Crystal, Theory, Remark, Result
"a-Ge–Si–S (15 at.% Ge, 20 at.% Si and 65 at.% S)", r2SCAN+D3, a learned potential made the glass, formation energy -0.490 eV/atom
"a-B0.741N0.259:H (46 at.% H, ρ = 1.917 g/cm³)", r2SCAN+rVV10, a learned potential made the glass, Young's modulus 149 GPa; mean coordination 4.99; mean bond length 1.689 Å; formation energy -0.226 eV/atom; pressure 14 GPa
a-Ga0.52Al0.26Zn0.16In0.06Ox, DFT-r2SCAN, a learned potential made the glass, static dielectric constant 10.2
a-SiTaOx (Si:Ta = 81:19), DFT-HSE06, a learned potential made the glass, calculated gap with tail states 5.11 eV
"a-Ge–Te–Se (27 at.% Ge, 28 at.% Te and 45 at.% Se)", r2SCAN with HSE06's shift, "a learned potential made the glass; this method failed a lab check: Tauc gap, between like materials", calculated Tauc gap 1.18 eV
amorphous B44Si30Al26 oxynitride with 23% N, DFT-r2SCAN, a learned potential made the glass, static dielectric constant 5.68
tungsten-iridium metallic glass (60 at.% W and 40 at.% Ir), DFT-r2SCAN, a learned potential made the glass, density 19.70 g/cm³; mean coordination 12.1; mean bond length 2.807 Å; formation energy 0.117 eV/atom
amorphous Hf84Lu16 oxide, r2SCAN with HSE06's shift, a learned potential made the glass, calculated Tauc gap 5.42 eV; refractive index at 633 nm 2.056
"W–Cu–Fe metallic glass (58 at.% W, 25 at.% Cu and 17 at.% Fe)", DFT-r2SCAN, a learned potential made the glass, density 15.23 g/cm³; mean coordination 12.5; mean bond length 2.739 Å; formation energy 0.424 eV/atom
"a-Ge–Te–Se (15 at.% Ge, 51 at.% Te and 34 at.% Se)", r2SCAN with HSE06's shift, "a learned potential made the glass; this method failed a lab check: Tauc gap, between like materials", calculated Tauc gap 0.870 eV
"a-Al-Si-Y-B-O-N (cation ratio Al:Si:Y:B = 50:28:12:10, N/(N+O) = 0.5)", DFT-r2SCAN, a learned potential made the glass, static dielectric constant 9.45
amorphous titanium zirconium oxide (Zr/(Ti+Zr) = 0.09), r2SCAN+rVV10, a learned potential made the glass, density 4.149 g/cm³; Young's modulus 126 GPa; mean coordination of the cations 5.87; mean bond length 1.971 Å; formation energy -3.32 eV/atom
a-Sb–Te (53 at.% Sb and 47 at.% Te), r2SCAN+rVV10, a learned potential made the glass, density 5.942 g/cm³; Young's modulus 23.0 GPa; mean coordination 2.76; mean bond length 2.905 Å; formation energy 0.0353 eV/atom
a-Zn-Sn-O (cation ratio Zn:Sn = 80:20), r2SCAN+rVV10, a learned potential made the glass, density 5.867 g/cm³; Young's modulus 99.0 GPa; mean coordination of the cations 4.51; mean bond length 2.004 Å; formation energy -1.61 eV/atom
"a-Si–N–O–H (30 at.% Si, 17 at.% N, 10 at.% O and 43 at.% H, ρ = 2.040 g/cm³)", r2SCAN with HSE06's shift, a learned potential made the glass; this method failed a lab check: refractive index, refractive index at 633 nm 1.837
amorphous Si83B17 oxynitride with 30% N, DFT-r2SCAN, a learned potential made the glass, static dielectric constant 5.00